clean Au(111), recoil ejection of Au from the surface, 0.87 nm² cell at 0 K, one run after an energy transfer of 4.587 eV knocks the outermost Au outward along the normal, initially 9 Au–Au bonds to the surface; r2SCAN molecular dynamics; normal component of the Au kinetic energy after 252.41 fs 0.52 eV; normal component of the Au kinetic energy after 330.41 fs 0.33 eV